Calculated properties

TiSnO4 (space group I41md) | r²SCAN+D3(BJ) | formation energy referenced to the P42/mnm phases of SnO2 and TiO2: 42.68 meV per atom